compound & space group & system & functional & remark & result \\
\hline
amorphous multicomponent oxide with In, Ga and Zn cations in a mole ratio of 5:1:6 & - & O atom (bonded to 2 In and 1 Ga; 2.94 Å from the defect) at an O vacancy (charge +2; the missing O was bonded to 3 In; nearest metals In at 2.1 Å, In at 2.3 Å, In at 2.4 Å, In at 3.0 Å and In at 3.2 Å) & HSE06 on r²SCAN geometries & such values missed their lab check; a learned potential made the glass & quadrupole coupling C_Q of ¹⁷O 5.14 MHz \\
clean Ge(001)-(2×1) apart from the reaction site & - & reaction SbH* → Sb* + H* (decomposition of an adsorbed fragment; the group's H moves to a surface Ge atom that is two bonds from its site) bridging the two atoms of one dimer (Ge and Ge), 2.56 nm² cell & transition-state theory on rev-vdW-DF2//r²SCAN+rVV10 & r2SCAN+rVV10 missed its lab check on barriers & log10 of the rate constant of crossing the barrier in s⁻¹ (300 °C) 6.4; log10 of the rate constant of crossing the barrier in s⁻¹ (400 °C) 7.4; log10 of the rate constant of crossing the barrier in s⁻¹ (500 °C) 8.1 \\
amorphous multicomponent oxide with In, Ga and Zn cations in a mole ratio of 2:3:1 & - & O atom (bonded to 1 In and 2 Ga; 3.39 Å from the defect) at an O vacancy holding one H (charge -1; as H on metal; the missing O was bonded to 1 In and 2 Ga; nearest metals Ga at 1.7 Å, In at 1.8 Å, Ga at 2.1 Å, Ga at 3.0 Å and Ga at 3.5 Å) & DFT (r2SCAN) & such values missed their lab check; a learned potential made the glass; the structure isn't a minimum in HSE06; metals trap two of the electrons, and in HSE06 such forms are almost never as stable as charge +1; includes a lasting rearrangement of the glass & quadrupole coupling C_Q of ¹⁷O 5.03 MHz; field-gradient asymmetry η 0.36 \\
zinc-blende InP & F-43m & Be on In's site next to Mg on In's site, charge 0, atom: P with 1 Be at 2.21 Å, 1 P at 2.26 Å and 2 In at 2.62 Å, 2.2 Å from the defect & PBEsol ΔSCF on r²SCAN geometries & such values missed their lab check, which had only other elements; one k-point can split like atoms by about 0.3 eV & core-level P 2p binding-energy shift (relative to the perfect crystal) 0.39 eV \\
zinc-blende AsGa & - & lead atom occupying a gallium lattice site (PbGa), charge +1 & r²SCAN + T-matrix & not checked against measurements; the defect's scattering is probably a little low; a charged defect's resonance can depend on the cell's size & lowest resonant phonon-scattering frequency (sharp or broad, from the scattering phase shifts) 1.6 THz \\
amorphous multicomponent oxide with In, Ga and Zn cations in a mole ratio of 3:1:2 & - & O atom (bonded to 2 In, 1 Ga and 1 Zn; 2.68 Å from the defect) at an O vacancy (charge 0; the missing O was bonded to 3 In and 1 Ga; nearest metals In at 1.5 Å, Ga at 1.8 Å, In at 2.3 Å, In at 2.4 Å and Zn at 3.0 Å) & LAK on r²SCAN geometries & such values missed their lab check; a learned potential made the glass; it may ionize in a larger cell & quadrupole coupling C_Q of ¹⁷O -4.14 MHz \\
polar orthorhombic (Pca21) HfO2 with Mg on 6.25% of the cation sites and Mo on 6.25% of the cation sites & - & stress-free, one quasi-random Hf28Mg2Mo2O64 cell & DFT (LDA) & not checked against measurements & mean optical permittivity 5.42 \\
Ga₂O₃ (amorphous) & - & O atom (bonded to 3 Ga; 1.62 Å from the defect) at interstitial H (charge +1; as a hydroxyl; nearest metals Ga at 2.4 Å, Ga at 2.4 Å, Ga at 2.6 Å, Ga at 2.7 Å and Ga at 3.4 Å) & LAK on r²SCAN geometries & such values missed their lab check; a learned potential made the glass & quadrupole coupling C_Q of ¹⁷O -3.88 MHz \\
bare Si(100), with buckled dimers (p(2×2)) & - & surface Si atom (bonded to 3 Si, and to N of the adsorbate; 0.4 Å below the adsorbate-free surface's top heavy atom) beside reacted SiH2(NEt2)2 (split into C4H12NSi (on Si) and C4H10N (on Si)), coverage 0.42 per nm² & r²SCAN ΔSCF on r²SCAN+rVV10 geometries & its lab check passed, but had no case like this; other products may be lower & core-level Si 2p3/2 binding energy (from the vacuum level of the adsorbate-free surface, calibrated to one measured line) 105.14 eV; core-level Si 2p3/2 binding-energy shift (relative to the substrate's own line) 0.89 eV; initial-state part of the Si 2p3/2 shift (relative to the substrate's own line) 0.80 eV; final-state (screening) part of the Si 2p3/2 shift (relative to the substrate's own line) 0.09 eV \\
Ni segregated at the Σ9 (221)[11̄0] symmetric tilt grain boundary in bcc Mo & - & one solute atom per 0.89 nm² & DFT-PBEsol & the same calculation in r2SCAN missed its lab check & segregation energy from a substitutional site in bulk Mo (negative if bound) (most stable site) -1.88 eV \\
a-InZnO (In:Zn = 2:1) & - & O atom (bonded to 3 In at 2.05 to 2.09 Å), defect-free, quenched sample 5 & DFT (r2SCAN) & such values missed their lab check; a learned potential made the glass & quadrupole coupling C_Q of ¹⁷O 5.27 MHz; field-gradient asymmetry η 0.30 \\
the reaction Ir(hfac)(CO)2(g) + HCOOH(g) → Ir(s) + 2 CF3CHO(g) + 4 CO(g) + 1/2 H2(g) & - & hfac: hexafluoroacetylacetonate & optB88-vdW//rev-vdW-DF2 & this method missed its lab check, putting depositions too far uphill & electronic reaction energy 4.36 eV; reaction free energy with each gas at 1 bar (200 °C) 0.41 eV; reaction free energy with each gas at 1 bar (300 °C) -0.31 eV; reaction free energy with each gas at 1 bar (400 °C) -1.03 eV \\